An In atom (neighbours O at 2.08, 2.10, 2.11 and 2.16 Å; H at 1.83 Å; nearest metal Zn at 2.85 Å; 1.83 Å from the defect) at interstitial H (charge -1; as H on metal; nearest metals In at 1.8 Å, Zn at 1.9 Å, Zn at 2.1 Å, In at 2.9 Å and In at 2.9 Å) in amorphous InZnO_x (In/Zn = 1/2) was studied in r2SCAN (remark: not checked against measurements; a learned potential made the glass; usually not the lowest form at this charge; without the cell's charged background, about 0.2 eV higher per unit of positive charge; with the core hole its sign may differ), where its initial-state In 1s binding-energy shift (relative to its element's mean in the defect-free film) equals -0.17 eV and its initial-state In 1s binding-energy shift (relative to the same atom without the defect) equals -0.33 eV. Si2H6 adsorbed on Si-terminated CoSi2(111) precovered with 3.4 ethylcyclopentadienyl (EtCp) per nm² (lateral cell area: 1.49 nm²) was studied in RPBE//rev-vdW-DF2 (remark: the same calculation in rev-vdW-DF2 missed its lab check on clean surfaces; the layer has a lower arrangement that the search missed), where its adsorption energy (negative if bound) equals 0.26 eV. a bilayer of GaSe-type GaInSe2 (Se-In-Ga-Se from the bottom) on GaSe-type GaInSe2 (Se-Ga-In-Se from the bottom) sliding from AbbA BccB to AbbA CaaC stacking (stacking order: bottom → top, anions: uppercase) was studied in optB86b-vdW (remark: not checked against measurements; sensitive to the choice of valence shells), where its energy of a shear domain wall (Frenkel-Kontorova model) equals 0.622 eV/nm, its energy of a tensile domain wall (Frenkel-Kontorova model) equals 1.018 eV/nm and its width of a tensile domain wall (Frenkel-Kontorova model) equals 6.28 nm. The (O_P–Si_In) defect complex in InP (charge 0, Cs symmetry, local vibrational mode: the 5th highest of 8, mostly of atoms other than the defect's O and Si, in a phonon gap) was studied in r2SCAN (remark: its lab check passed, but had no case like this), where its isotope shift of the harmonic wavenumber (¹⁸O in place of ¹⁶O at the defect's O) equals -0.8 cm-1 and its isotope shift of the harmonic wavenumber (³⁰Si in place of ²⁸Si at the defect's Si) equals -0.3 cm-1. An O atom (bonded to 3 In; to 4 In without the defect; 2.00 Å from the defect) at an O vacancy with one H 3.2 Å away (charge -1; as H on metal; the missing O was bonded to 4 In; the metals nearest to the vacant site are In at 1.8 Å, In at 1.8 Å, In at 2.4 Å, In at 3.8 Å and In at 3.8 Å) in amorphous InGaO_x (In/Ga = 3/1) was studied in r2SCAN (remark: not checked against measurements; a learned potential made the glass; metals trap two of the electrons, and in HSE06 such forms are almost never as stable as charge +1; without the cell's charged background, about 0.2 eV higher per unit of positive charge; with the core hole its sign may differ), where its initial-state O 1s binding-energy shift (relative to its element's mean in the defect-free film) equals -0.88 eV and its initial-state O 1s binding-energy shift (relative to the same atom without the defect) equals -0.80 eV. the reactant complex of the gas-phase reaction HfCp2Cl2 + cyclo[OSiH2OSiH2] → Hf(OSiH2OSiH2(cyclo[CHCHCHCHCH]))CpCl2 (singlet; second reactant: a molecular model of a siloxane ring of two Si; surface modeled: silica) was studied in ωB97X-D3(BJ), where its Hf-C distance (bond that the reaction breaks) equals 2.49 Å, its Hf-C Mayer bond order (bond that the reaction breaks) equals 1.89, its Si-O distance (bond that the reaction breaks) equals 1.72 Å, its Si-O Mayer bond order (bond that the reaction breaks) equals 0.82, its Hf-O distance (bond that the reaction forms) equals 2.18 Å and its Hf-O Mayer bond order (bond that the reaction forms) equals 0.39. Na_i in orthorhombic Sb2Se3 (Pnma) (at the chemical-potential limit giving the lowest formation energy, Δμ(Na) = -2.04 eV (elemental reference)) was studied in r2SCAN+rVV10 with HSE06 band edges (remark: a lower state may be missing; not checked against measurements), where its formation energy with Fermi level at valence band top (charge +1) equals 0.04 eV and its formation energy with Fermi level in mid gap equals 0.75 eV. Within r2SCAN, the Cl–vacancy pair moving on the O sublattice in bromellite (BeO) (path: the lowest for long-range travel within one plane, charge +3) (remark: the pair may not be bound; a rival form or path lies close; not checked against measurements) is found to have a lowest principal value of the saddle's elastic dipole less the ground state's orientation average (positive if it expands the crystal) of -1.4 eV, a middle principal value of the saddle's elastic dipole less the ground state's orientation average (positive if it expands the crystal) of 0.4 eV and a highest principal value of the saddle's elastic dipole less the ground state's orientation average (positive if it expands the crystal) of 12.1 eV. polar orthorhombic (Pca21) Hf0.5Zr0.5O2 with Sc on 12.5% of the cation sites and compensating vacancies on 3.12% of the O sites (uniform cation-plane-crossing switching path through Pbcm (oxygen crosses), (111) film, ε_biax = 0%, one quasirandom Hf14Zr14Sc4O62 cell) was studied in r2SCAN+rVV10 (remark: not checked against measurements), where its switching barrier equals 178.4 meV per formula unit, its energy of the reversed state relative to the start, with the dopants left in place equals 15.2 meV per formula unit, its spontaneous polarization (half the charge switched along c) equals 73.0 μC/cm² and its spontaneous polarization (normal to the film) equals 42.4 μC/cm². Within HSE06, O vacancy in amorphous In–W–O with a cation ratio In:W of 5:1 (site-averaged (7 sites, 4 In per O site), E_F = CBM, vs ½O2) (remark: a learned potential made the glass; not checked against measurements; single trapped electrons weren't searched, and may be lower in hybrids; at some sites another trap is over 1 eV lower) is found to have a formation energy (charge 0) of 3.41 eV. a regular Si atom (as a self-trapping site) near the interface of HfO2/SiO2 on Si(110) (0.9 Å into the amorphous SiO2 from interface 2, the first interface of SiO2 with HfO2, at a site bonded to 4 O) was studied in HSE06 (remark: one site in one model), where its net spin moment (charge state 0) equals 0.00 μB. Within HSE06, the (S_O–V_Si) defect complex in quartz (SiO2) (P3221) (charge +1, spin 1/2, about C1 symmetry, nucleus: O with 2 Si at 1.61 to 1.62 Å, 3.5 Å from the atom with the most spin) (remark: this charge is never the stable one) is found to have an isotropic ¹⁷O hyperfine coupling a of -6.50 MHz, an axial ¹⁷O hyperfine coupling b (A∥ = a + 2b) of -0.90 MHz, a quadrupole coupling eQVzz/h of ¹⁷O of -5.45 MHz, a field-gradient asymmetry η of 0.23, a net spin on the atom (in its Voronoi cell) of 0.012 electrons and a net s spin on the atom (in its PAW sphere) of 0.001 electrons.